Task: estimate the DFT (PBEsol) result for a (10-10)-oriented trigonal Pt7 Rh2 surface [P-31m] (16.5 Å thick film).
Answer: E_vac − EF 5.17 eV

Task: estimate the DFT (PBEsol) result for a (0 1 0)-oriented monoclinic lanthanum diantimonide surface [P21/c] (7.3 Å thick film).
Answer: E_vac − EF 3.62 eV

Task: estimate the N12 result for the (100) surface of Zr2Al3 [Fdd2] (11.9 Å film).
Answer: E_vac − EF 3.61 eV

Task: estimate the DFT (r2SCAN) result for a (001)-oriented film of Ag1 Au1 In1 (slab thickness of about 9 Å).
Answer: E_vac − EF 4.50 eV

Q: What does DFT (PBEsol) give for a (1 1 0)-oriented tetragonal Au1 Ni1 Ta1 Ti1 surface [P4mm] (4.5 Å thick film)?
A: The E_vac − EF is 4.43 eV.

Task: estimate the hybrid DFT (HSE06) result for a (1 0 0)-oriented tetragonal Ba1 Ga3 Ni1 surface [I4mm] (11.0 Å thick film).
Answer: E_vac − EF 3.33 eV

Q: What does optB86b-vdW give for a (1 1 0)-oriented orthorhombic In2 Pd3 Sb1 surface [Cmcm] (12.2 Å thick film)?
A: The E_vac − EF is 4.59 eV.

Task: estimate the DFT (r2SCAN) result for a (11-20)-oriented rhombohedral Al3 Co4 Ni1 surface [R3m] (3.9 Å thick film) (remark: doubtful).
Answer: E_vac − EF 4.21 eV

Q: What does DFT (PBEsol) give for the (010) surface of RbK2SnSb3 [Cm] (6.5 Å film)?
A: The E_vac − EF is 3.04 eV.

Task: estimate the hybrid DFT (HSE06) result for a (0 0 1)-oriented orthorhombic Co2 In1 Y1 surface [Pmma] (7.1 Å thick film) (remark: doubtful).
Answer: E_vac − EF 4.09 eV

Q: What does DFT (r2SCAN) give for a (100)-oriented film of Ba1 Co1 Si2 (thickness ≈ 10 Å, indices referred to the ordered cell, La substituted for the outermost Ba)?
A: The E_vac − EF is 3.58 eV.

Q: What does DFT (r2SCAN) give for a (10-10)-oriented hexagonal Al2 Cu3 Ti1 surface [P63/mmc] (3.5 Å thick film)?
A: The E_vac − EF is 4.30 eV.

Task: estimate the optB88-vdW result for the (110) surface of TiPt2Cu [P4/mmm] (6.8 Å film).
Answer: E_vac − EF 5.11 eV

Q: What does hybrid DFT (HSE06) give for a (10-10) film of Sc3Ir2In3 (about 13 Å thick (on the ordered crystal's own axes), with Mg for the outermost Sc) (remark: doubtful: this k-mesh is coarse for a metal)?
A: The E_vac − EF is 3.83 eV.

Task: estimate the DFT (r2SCAN) result for a (1 0 0)-oriented tetragonal Sb5 Sc1 Y4 surface [I4/m] (14.4 Å thick film).
Answer: E_vac − EF 4.11 eV

Q: What does hybrid DFT (HSE06) give for a (0 0 1)-oriented orthorhombic Al1 Au2 surface [Pnma] (8.9 Å thick film) (remark: doubtful)?
A: The E_vac − EF is 4.69 eV.

Q: What does hybrid DFT (HSE06) give for a (10-10)-oriented trigonal Pt2 Ru1 Sc3 surface [P-3m1] (3.9 Å thick film) (remark: doubtful)?
A: The E_vac − EF is 3.66 eV.

Q: What does DFT (PBEsol) give for a (0 0 1)-oriented monoclinic copper tungstate surface [P21/c] (7.9 Å thick film) (remark: not the ground state)?
A: The E_vac − EF is 6.44 eV.

Task: estimate the HSE12s result for the (010) surface of Au2GeBi2 [P-1] (12.0 Å film).
Answer: E_vac − EF 4.15 eV

Q: What does DFT (r2SCAN) give for a (110)-oriented film of Ba3 Ge4 Pd2 (≈8-Å-thick layer, indices in the ordered crystal's lattice basis)?
A: The E_vac − EF is 3.09 eV.

Task: estimate the vdW-DF3-opt2 result for the (001) surface of Pt5Cu6Zn [Immm] (11.4 Å film).
Answer: E_vac − EF 5.47 eV

Task: estimate the hybrid DFT (HSE06) result for a (1 0 0)-oriented orthorhombic Rh1 Sc1 Si3 surface [Cmmm] (5.9 Å thick film).
Answer: E_vac − EF 4.63 eV

Task: estimate the hybrid DFT (HSE06) result for a (10-10)-oriented hexagonal Pt1 Ru4 surface [P63/mmc] (7.0 Å thick film).
Answer: E_vac − EF 4.98 eV

Q: What does mBEEF give for a (10-11)-oriented rhombohedral Au1 Bi4 Pd2 surface [R-3m] (3.9 Å thick film)?
A: The E_vac − EF is 4.42 eV.